DFT results

Task: estimate the r2SCAN+D3(BJ) result for 2H-vanadium disulfide.
Answer: average volume per atom 17.4 Å³ per atom

Task: estimate the HSE result for Cu2AlRh (space group Pmm2) ((001) in-plane biaxial strain of -2%).
Answer: average volume per atom 12.7 Å³ per atom

Q: What does GFN1-xTB (tight binding) give for AuCu7 (space group P-6m2)?
A: The average volume per atom is 14.6 Å³ per atom.

Q: What does r²SCAN give for Fe3Pb4O8F (space group P4/mmm) (pressurized to 3 GPa)?
A: The average volume per atom is 13.9 Å³ per atom.